Calculated properties

3-atom palladium nucleus on α-cristobalite SiO₂(101) bearing 4.9 single (non-geminal) silanols per nm² (lowest flat-lying form) was studied in r2SCAN+rVV10 (remark: the flat form isn't level), where its minimum intra-cluster Pd-Pd bond length equals 2.45 Å, its minimum distance to surface H atoms equals 2.20 Å, its net Bader charge of the cluster equals 0.06 e, its cluster net spin magnetic moment from Hirshfeld analysis equals 0.1 μB and its E_adh, frozen free-cluster reference (positive = bound) equals 1.65 eV.